{"formula": "hexagonal Zr-Rh-Pd-Al compound Zr3RhPd2Al3", "sg": "P-62m", "xc": "SevenNet-0 (machine-learned potential)", "remark": "doubtful: it relaxed to a cell whose proportions differ from the given one's by over 8%; without LO-TO splitting", "highest zone-center phonon [cm⁻¹]": 287}
{"formula": "monoclinic In3GaP3As", "sg": "Pm", "case": "ε_biax = -2.25% in the (001) plane", "xc": "PET-OMAD-S+D3(BJ) (machine-learned potential)", "remark": "without LO-TO splitting", "highest zone-center phonon [cm⁻¹]": 366}
{"formula": "Ti5Ga", "sg": "Cmmm", "xc": "PBEsol", "remark": "without LO-TO splitting", "highest zone-center phonon [cm⁻¹]": 258}
{"formula": "monoclinic barium silver titanium fluoride (BaAg2TiF8)", "sg": "P2/m", "case": "ε_biax = +0.75% in the (100) plane", "xc": "r2SCAN", "remark": "without LO-TO splitting", "highest zone-center phonon [cm⁻¹]": 590}
{"formula": "CdGaBiTe", "sg": "R3m", "xc": "PET-OMAD-S (machine-learned potential)", "remark": "without LO-TO splitting", "highest zone-center phonon [cm⁻¹]": 182}
{"formula": "Ti3WPd2", "sg": "Cmmm", "xc": "EAM (force field)", "remark": "doubtful: it relaxed to a cell whose proportions differ from the given one's by over 8%; without LO-TO splitting", "highest zone-center phonon [cm⁻¹]": 257}
{"formula": "monoclinic Cd2Pb2SeS3", "sg": "C2", "xc": "r2SCAN", "remark": "without LO-TO splitting", "highest zone-center phonon [cm⁻¹]": 246}
{"formula": "tetragonal Ca-La-Zn compound CaLa2Zn", "sg": "P4/mmm", "xc": "PBEsol", "remark": "without LO-TO splitting", "highest zone-center phonon [cm⁻¹]": 143}
{"formula": "TiMo2Pt", "sg": "F-43m", "xc": "PBEsol", "remark": "without LO-TO splitting", "highest zone-center phonon [cm⁻¹]": 227}
{"formula": "LaSeCl", "sg": "Pmmn", "xc": "r²SCAN+D3(BJ)", "remark": "without LO-TO splitting", "highest zone-center phonon [cm⁻¹]": 202}
{"formula": "orthorhombic Nb-Ni compound NbNi2", "sg": "Cmcm", "case": "ε_biax = +0.8% in the (001) plane", "xc": "r2SCAN", "remark": "without LO-TO splitting", "highest zone-center phonon [cm⁻¹]": 240}
{"formula": "cubic antiperovskite Ca3GeO", "sg": "Pm-3m", "case": "under 2 GPa pressure", "xc": "SOGGA11", "remark": "without LO-TO splitting", "highest zone-center phonon [cm⁻¹]": 324}
{"formula": "hexagonal Nb-Ni compound Nb2Ni", "sg": "P6_3/mmc", "xc": "PBEsol", "remark": "without LO-TO splitting", "highest zone-center phonon [cm⁻¹]": 211}
{"formula": "Sr2CuO3", "sg": "Immm", "case": "+1% uniaxial strain along [001]", "xc": "PBEsol", "remark": "without LO-TO splitting", "highest zone-center phonon [cm⁻¹]": 534}
{"formula": "Ba2SbBr", "sg": "P4/mmm", "case": "on the lattice of Sr2SbBr", "xc": "PBEsol", "remark": "without LO-TO splitting", "highest zone-center phonon [cm⁻¹]": 158}
{"formula": "monoclinic Sn7Se2Te5", "sg": "C2/m", "xc": "r2SCAN", "remark": "doubtful: differences from other cells or methods may come from unequal k-meshes, smearings or other settings; without LO-TO splitting", "highest zone-center phonon [cm⁻¹]": 129}
{"formula": "tetragonal Y2SiS", "sg": "P4/mmm", "xc": "LDA", "remark": "without LO-TO splitting", "highest zone-center phonon [cm⁻¹]": 322}
{"formula": "tetragonal lithium thallium gallium telluride (Li2TlGaTe4)", "sg": "I-4", "case": "uniaxially strained by +2% along [001], zero transverse strain", "xc": "PBEsol", "remark": "without LO-TO splitting", "highest zone-center phonon [cm⁻¹]": 331}
{"formula": "tetragonal lanthanum cobalt aluminum boride (LaCo2Al2B)", "sg": "P4/mmm", "xc": "HSE06", "remark": "without LO-TO splitting", "highest zone-center phonon [cm⁻¹]": 527}
{"formula": "cubic Li-Lu-Ni-Sn compound LiLuNiSn", "sg": "F-43m", "xc": "MACE-MPA-0 (machine-learned potential)", "remark": "without LO-TO splitting", "highest zone-center phonon [cm⁻¹]": 418}
{"formula": "orthorhombic AgAlC4P2N2", "sg": "Cmm2", "xc": "PET-OMAD-S (machine-learned potential)", "remark": "without LO-TO splitting", "highest zone-center phonon [cm⁻¹]": 2238}
{"formula": "tetragonal Rb2SeBr4", "sg": "I4/mmm", "case": "biaxially strained by +2% in the (110) plane, cell otherwise fixed", "xc": "PBEsol", "remark": "without LO-TO splitting", "highest zone-center phonon [cm⁻¹]": 179}
{"formula": "rhombohedral strontium telluride (Sr4Te3)", "sg": "R-3m", "case": "under 1 GPa pressure", "xc": "PET-OMat-S+D3(BJ) (machine-learned potential)", "remark": "without LO-TO splitting", "highest zone-center phonon [cm⁻¹]": 155}
{"formula": "tetragonal Mg-Pt-Ag compound Mg2PtAg", "sg": "P4/mmm", "xc": "PBEsol", "remark": "without LO-TO splitting", "highest zone-center phonon [cm⁻¹]": 289}
{"formula": "tetragonal Hf-Nb-Mo compound HfNb2Mo", "sg": "P4/mmm", "case": "strained +1.5% in shear between [001] and [100]", "xc": "PET-OMAD-S (machine-learned potential)", "remark": "without LO-TO splitting", "highest zone-center phonon [cm⁻¹]": 212}
{"formula": "trigonal cadmium aluminum selenide (Cd2Al2Se5)", "sg": "P-3m1", "xc": "SevenNet-l3i5+D3(BJ) (machine-learned potential)", "remark": "without LO-TO splitting", "highest zone-center phonon [cm⁻¹]": 452}
{"formula": "cubic perovskite CsMgCl3", "sg": "Pm-3m", "xc": "LDA", "remark": "without LO-TO splitting", "highest zone-center phonon [cm⁻¹]": 278}
{"formula": "orthorhombic Sr-Au-Al-Sn compound SrAu2AlSn", "sg": "Imm2", "xc": "PET-OMat-S (machine-learned potential)", "remark": "without LO-TO splitting", "highest zone-center phonon [cm⁻¹]": 323}
{"formula": "trigonal Sn4CGe3", "sg": "P3m1", "xc": "GFN1-xTB (tight binding)", "remark": "without LO-TO splitting", "highest zone-center phonon [cm⁻¹]": 555}
{"formula": "Sr3Ca3SnS8", "sg": "R-3m", "case": "-1.5% uniaxial strain along [11-20]", "xc": "r2SCAN", "remark": "without LO-TO splitting", "highest zone-center phonon [cm⁻¹]": 277}
{"formula": "GaAl2B2Sb5", "sg": "R3m", "xc": "PBEsol", "remark": "without LO-TO splitting", "highest zone-center phonon [cm⁻¹]": 564}
{"formula": "rhombohedral Al4BAs5", "sg": "R3m", "xc": "GFN1-xTB (tight binding)", "remark": "without LO-TO splitting", "highest zone-center phonon [cm⁻¹]": 570}